ferroelectric Pca2_1 ZrO₂(001) film sandwiched between Mo-terminated MoN(0001) electrodes under short-circuit conditions, 8 cation layers, mismatch taken up by straining the NiAs-type MoN, abrupt interfaces, no domain walls, P = 0 taken at cubic fluorite by r2SCAN+rVV10 (remark: the same calculation in HSE06 missed its lab check; the electrode is strained by up to 7.6%) → electron barrier (interface that the polarization points away from) 1.12 eV, electron barrier (interface that the polarization points toward) 2.04 eV, hole barrier (interface that the polarization points away from) 3.29 eV, hole barrier (interface that the polarization points toward) 2.37 eV
(100) surface of β-ZrF₄, ligand transfer F* + HCOOH → HCOO* + HF, which hands HCOO to a top Zr atom (originally bonded to 6 F), periodic surface cell, 1.54 nm² in area by rev-vdW-DF2//r2SCAN+rVV10 (remark: not checked against measurements; the product has a lower form) → reaction energy (from the separated reactants to the separated products) 0.55 eV, desorption energy of the gaseous product 0.68 eV